{"formula": "Nb5CN4", "sg": "R-3m", "case": "at p = 9 GPa", "xc": "LDA", "cell volume per atom [Å³/atom]": 10.3}
{"formula": "CdPbGeTe4", "sg": "I-4", "xc": "PBEsol", "enthalpy of formation [eV/atom]": -0.09}
{"formula": "TiWO4", "sg": "I-4m2", "case": "biaxially strained by +1% in the (001) plane", "xc": "PET-MAD-S 1.6 (machine-learned potential)", "lowest optical-branch frequency at the BZ center (negative for an imaginary mode) [1/cm]": 77.38}
{"formula": "SnZn2GeO6", "sg": "R3", "case": "biaxially strained by +0.75% in the (10-10) plane", "xc": "PBEsol", "lattice constant c [Å]": 13.68, "crystallographic density D_x [g/cm3]": 6.611, "average nearest-neighbor distance ⟨d_NN⟩ [Å]": 1.949, "shortest bond length from Sn to its first coordination sphere [Å]": 2.035, "longest Sn–X distance (X = first-shell neighbor) [Å]": 2.131, "relative change in the (10-10) interplanar spacing [%]": -0.602}
{"formula": "Sn2SiC", "sg": "Cm", "xc": "PBEsol", "cell volume per atom [Å³/atom]": 21.3}
{"formula": "TaFeO4", "sg": "Cmmm", "xc": "PBEsol", "remark": "not the ground state", "cell volume per atom [Å³/atom]": 11.2}
{"formula": "VZrSSe3", "sg": "P3m1", "xc": "rev-vdW-DF2", "cell volume per atom [Å³/atom]": 21.6}
{"formula": "δ′-NbN", "case": "biaxially strained by +1.6% in the (0001) plane", "xc": "PBE", "lowest optical-branch frequency at the BZ center (negative for an imaginary mode) [1/cm]": 153.5}